Computed values

DD-r²SCAN run on α-aluminum oxide, aluminum-site zirconium complexed with a hydrogen interstitial, ground-state structure at each charge state q (remark: the supercell may bias an open shell's anisotropy; not checked against measurements) finished: sensitivity of the defect formation energy to biaxial tensile strain in the (001) plane, charge state -1, electron chemical potential at the VBM = -634 meV/%, strain derivative of the defect formation energy for uniaxial stress along [100] (tensile strain positive), charge state -1, EF at the VBM, minimum over defect orientations = -229 meV/%, maximum strain derivative of the defect formation energy over orientations, uniaxial tension along [100], charge state -1, Fermi level at the VBM = -217 meV/%